Computed values

We ran N12 on orthorhombic ScCoC2 (Amm2) and found that its cell volume per atom is 10.1 Å³/atom.
When Na2Mg2SbBi (P4mm) is calculated with vdW-DF, the cell volume per atom is 29.6 Å³/atom.
When tetragonal Ir5Cd (P4/mmm) is calculated with GGA-PBEsol, the cell volume per atom is 14.8 Å³/atom.
When trigonal In3GaNAs3 (P3m1) is calculated with optB88-vdW, the cell volume per atom is 24.9 Å³/atom.